DFT results

crystal & space group & case & functional & remark & result \\
\hline
HgTlCl(100) & P4/nmm & d_slab = 10.9 Å & DFT-r2SCAN & doubtful & distance between the film's outermost nuclei 9.597 Å \\
SnSi2Ge3 & Cmc21 & - & WC & - & density of states within about 0.4 eV of the Fermi level 0.132 states/eV per atom \\
Mo3Te4 & R-3 & Hf substituting for Mo, 1 in 12 & DFT-HSE06 & doubtful: the cell isn't fully relaxed & substitution energy -0.89 eV \\
In2AlPAs2(100) & I-4m2 & d_slab = 6.2 Å & SCAN+rVV10 & doubtful: it includes the strain energy of another functional's geometry & surface energy 0.85 J/m² \\